DFT results

When the (100) surface of BeCdGe2P4 [I-4] (ending in half a plane of P over P, from the bulk band edges) is calculated with r2SCAN, the ionization potential (IP) is 5.30 eV. When the W_Mo defect in rhombohedral MoS2 (at the defect's most favorable μ limit) is calculated with r2SCAN+rVV10 with HSE06 band edges (remark: further charges may be stable), the E_form at the VBM (q = 0) is 0.03 eV. We ran DD-RSH-CAM on the S_Sb defect in Sb2S3 [P-1] (atomic position 2i: 0.06, 0.14, 0.15) and found that its (+/-) defect level above the top of the valence band is 1.37 eV and its (+/-) defect level below the bottom of the conduction band is 1.36 eV. When the V_Ag defect in Rb2AgNbS4 [Fddd] is calculated with r2SCAN+rVV10 with HSE06 band edges, the (0/-) defect level above the top of the valence band is 0.76 eV and the (0/-) defect level below the bottom of the conduction band is 2.37 eV.